Simulation summary

When Sc₂Ni₂Si (Immm) is calculated with PBEsol, the formation energy is -0.75 eV per atom.
We ran HSE06 on tin substituting for antimony in Zr₅FeSb₃ (P6₃/mcm) (1 out of 12) and found that its density of states within about 0.4 eV of the Fermi level is 0.489 states/eV per atom, its spin polarisation near the Fermi level is 12.48 %, its net spin moment of the cell is 6.162 μB and its largest spin moment on one atom is 2.522 μB.
We ran HSE06 on a neutral nitrogen monovacancy (site 2 of 4) in CaP₂N₄ (Cc) (calculated in a cell of 28 atoms) and found that its calculated widest gap near the Fermi level is 1.831 eV, its calculated gap between filled and empty levels is 1.440 eV, its net spin moment of the cell is 1 μB and its largest spin moment on one atom is 0.186 μB.
When BaMgAuSi₂ (F222) is calculated with PBEsol (remark: doubtful: it relaxed to a cell whose proportions differ from the given one's by over 8%), the density of states within about 0.4 eV of the Fermi level is 0.287 states/eV per atom.